DFT results

When SnHfSO [#156] is calculated with DFT (LDA), the density of states within about 0.2 eV of the Fermi level is 0.663 states/eV per atom and the mean Fermi velocity is 3.597 10⁵ m/s.
We ran DFT-PBEsol on ZrZnLi2H8 [#2] (under 5 GPa) and found that its density is 3.088 g/cm³, its mean distance to the nearest neighbour is 1.763 Å and its mean distance from the Zr site to its 9 nearest neighbours is 1.972 Å.